Calculated properties

Task: estimate the DFT-HSE06 result for Rb4CaCd3Br12 [Im-3m, no. 229].
Answer: calculated band-gap energy 2.96 eV

Task: estimate the DFT-HSE06 result for In3CrS6 [R3, no. 146].
Answer: calculated band-gap energy 2.24 eV

Task: estimate the DFT-HSE06 result for Ag3Bi3MnSe8 [R-3m, no. 166].
Answer: calculated band-gap energy 0.00 eV

Task: estimate the r2SCAN+rVV10 result for ordered Ta0.5Nb0.5S2 [Pm, no. 6].
Answer: calculated band-gap energy 0.12 eV

Q: What does DFT-HSE06 give for C11H12ClO4P [P-1, no. 2]?
A: The calculated band-gap energy is 3.53 eV.

Q: What does DFT-r2SCAN give for Mg3Cu2Ga3 [Cmcm, no. 63]?
A: The calculated band-gap energy is 0.00 eV.

Task: estimate the DFT-HSE06 result for C11H14OS [P-1, no. 2].
Answer: calculated band-gap energy 4.14 eV

Q: What does DFT-HSE06 give for Rb3NaPa2Te6 [C2/m, no. 12]?
A: The calculated band-gap energy is 2.53 eV.

Q: What does DFT-r2SCAN give for Ti4Rh5Ga [P4/mmm, no. 123]?
A: The calculated band-gap energy is 0.00 eV.

Task: estimate the DFT-HSE06 result for MgNiO3 [R-3].
Answer: calculated band-gap energy 3.12 eV

Task: estimate the DFT-HSE06 result for Ba2CaOsN4 [Pmmn, no. 59].
Answer: calculated band-gap energy 1.04 eV

Task: estimate the DFT-HSE06 result for Ho(OH)3 [P6_3/m, no. 176] (remark: 4f levels left out).
Answer: calculated band-gap energy 5.51 eV